compound; symmetry; theory; colour CIELAB (L*); colour CIELAB (a*); colour CIELAB (b*); colour CIELAB (C*)
Mg5Sn4Bi; P4/mmm; r2SCAN; 86; 2; 1; 2
Zn2InSn2; P4/mbm; r2SCAN; 95; 0.00; 0.00; 1
VMn2Ir; Fm-3m; r2SCAN; 79; 0.00; -2; 2
YAuAl4Si2; R-3m; r2SCAN; 77; -4; 1; 4
Ti2NbSi2; P4/mbm; r2SCAN; 76; 0.00; 1; 1
Zr9Mo4Ru; P63/mmc; r2SCAN; 82; 1; 2; 2
ThCr2Si2-type PrCo2P2; -; r2SCAN; 70; -1; 5; 5
Ca2Cu2Sn3; C2/m; r2SCAN; 80; 2; 1; 3
CaCu4Ga8; I4/mmm; r2SCAN; 89; 0.00; 2; 2
HfV2H4; I4_1/a; r2SCAN; 82; -3; 4; 6
CrB-type CaSi; -; r2SCAN; 69; -5; -3; 6
Mg8RuAu2; Immm; r2SCAN; 82; 0.00; -1; 1